{"formula": "Ta2NbW5Os", "sg": "C2/m", "xc": "r2SCAN meta-GGA", "formation energy [eV/atom]": -0.16}
{"formula": "orthorhombic Sc7W3O20", "sg": "Cmmm", "xc": "r2SCAN+U", "formation energy [eV/atom]": -3.17}
{"formula": "Pb3Ir4O14", "sg": "R-3m", "xc": "r2SCAN meta-GGA", "formation energy [eV/atom]": -1.00}
{"formula": "trigonal Ni43Au14BeSi", "sg": "P3", "xc": "r2SCAN meta-GGA", "formation energy [eV/atom]": 0.03}
{"formula": "orthorhombic K2SeS4", "sg": "P21212", "xc": "rev-vdW-DF2", "formation energy [eV/atom]": -0.56}
{"formula": "rhombohedral ScVO3", "sg": "R-3", "xc": "r2SCAN meta-GGA", "formation energy [eV/atom]": -3.21}
{"formula": "hexagonal TiTaAuN", "sg": "P63mc", "xc": "r2SCAN meta-GGA", "formation energy [eV/atom]": -0.94}
{"formula": "triclinic Li6Nb5WOF35", "sg": "P1", "xc": "optB86b-vdW", "formation energy [eV/atom]": -3.15}
{"formula": "tetragonal BaSr4Sc10Zr10Sb10S5", "sg": "I4/m", "xc": "r2SCAN meta-GGA", "formation energy [eV/atom]": -1.20}
{"formula": "monoclinic Co3Ta2Te10", "sg": "C2/m", "xc": "r2SCAN+rVV10", "formation energy [eV/atom]": -0.26}
{"formula": "monoclinic RbKBa5Nb8O26", "sg": "P2/m", "xc": "r2SCAN meta-GGA", "formation energy [eV/atom]": -3.03}
{"formula": "monoclinic Y4Hf5N10", "sg": "C2/m", "xc": "r2SCAN meta-GGA", "formation energy [eV/atom]": -1.95}
{"formula": "AlMo31O48", "sg": "R3", "xc": "r2SCAN+U", "formation energy [eV/atom]": -1.97}
{"formula": "MnFe5Al2", "sg": "P-4m2", "xc": "r2SCAN meta-GGA", "formation energy [eV/atom]": -0.07}
{"formula": "rhombohedral TlNi2GeO3(AsO4)", "sg": "R-3", "xc": "r2SCAN+U", "formation energy [eV/atom]": -1.48}
{"formula": "rhombohedral Zr8B5AsN4", "sg": "R-3m", "xc": "r2SCAN meta-GGA", "formation energy [eV/atom]": -1.40}